First-principles data

Compound  Symmetry  Method  Result
PrGa3B4O12  R32  r²SCAN  m_h* (ab plane) 4.0 m_0; m_h* (∥ c) 16 m_0
CrCo2KCl8  R-3  r2SCAN+U+rVV10  m_h* (ab plane) 4.6 m_0; m_h* (∥ c) 37 m_0
CsUPo2  P63/mmc  r2SCAN+rVV10  m_h* (ab plane) 1.6 m_0
C2H2CdIN3S  Pbcn  r2SCAN+rVV10  m_h* (∥ c) 4.8 m_0; hole mass along the b-axis 21 m_0; m_h* (∥ a) 40 m_0